Computed values

compound	system	functional	remark	result
the gas-phase protolysis SnCl4 + CH3OH → Sn(CH3O)Cl3 + HCl	-	r2SCAN-D4//ωB97X-D3(BJ)	the same calculation in ωB97M-V missed its lab check on activation energies; the saddle lies below the separated products	activation enthalpy at 298 K (from separated reactants, singlet path) 31.9 kJ/mol
the gas-phase reaction HfCl4 + Si(OCH3)(OSiH3)3 → Hf(CH3O)Cl3 + SiCl(OSiH3)3	second reactant: a molecular model of a methoxy group; surface modeled: silica	r2SCAN-D4//ωB97X-D3(BJ)	not checked against measurements; the saddle lies below the separated products; another of the model's groups binds in the highest saddle, which may lie too low	activation enthalpy at 298 K (from separated reactants, singlet path) 8.9 kJ/mol
gas-phase reaction Hf(MeCp)Et3 → Hf(MeCp)HEt2 + C2H4	-	CCSD(T)//ωB97M-V	not checked against measurements; the saddle lies below the separated products	activation enthalpy at 298 K (one step) 106.3 kJ/mol
gas-phase reaction WF6 + cyclo[NHSiH2NHSiH2] → W(cyclo[NSiH2NHSiH2])F5 + HF	second reactant: a molecular model of a silazane ring of two Si; surface modeled: silicon nitride	PBE0-D3(BJ)//ωB97X-D3(BJ)	not checked against measurements; a structure keeps a stray imaginary mode	activation enthalpy at 298 K (from separated reactants, singlet path) 77.6 kJ/mol
gas-phase reaction AlH(CH3)F → Al(CH2)F + H2	-	r2SCAN+rVV10//PBE0-D3(BJ)	the same calculation in ωB97M-V missed its lab check on main-group barriers; the saddle lies below the separated products	activation enthalpy at 298 K (one step) 295.6 kJ/mol
gas-phase reaction Hacac → CH3CCC(CH3)O + H2O	Hacac: acetylacetone (enol)	r2SCAN-D4//PBE0-D3(BJ)	the same calculation in ωB97M-V missed its lab check on main-group barriers	activation enthalpy at 298 K (one step) 370.3 kJ/mol
gas-phase reaction NiI2 + SiH4 → NiHI + SiH3I	-	ωB97M(2)//PBE0-D3(BJ)	not checked against measurements; the saddle lies below the separated products; oxidative addition wasn't searched	activation enthalpy at 298 K (one step, from separated reactants) 70.0 kJ/mol
gas-phase reaction MoCp2H2 + NH3 → MoCp2H(NH2) + H2	-	PBE0-D3(BJ)	not checked against measurements; the barrier from the reactants' complex may be much higher	activation enthalpy at 298 K (one step, from separated reactants) 257.6 kJ/mol; activation entropy at 298 K and 1 bar (one step, from separated reactants) -132 J/(mol K)